DFT results

| compound | case | method | remark | E_t − E_v (+2/0), SnO [eV] |
|---|---|---|---|---|
| regular Sn-Al bond with added 2 H near the interface of amorphous Al2O3 on SnO(001) | z = 0.7 Å into SnO, with z = 0 at interface 1 | TASK | one site in one model; one charge is only metastable; the passivant doesn't stay bonded at the defect; the defect moves or rebonds away from this site; the same calculation in HSE06 missed its lab check | 0.82 |